compound	symmetry	theory	result
Sn3Ge8C	#156	r²SCAN	formation energy per atom 0.4 eV/atom
CuCoPd2As2	P-4m2	HSE	calculated energy band gap 0.0 eV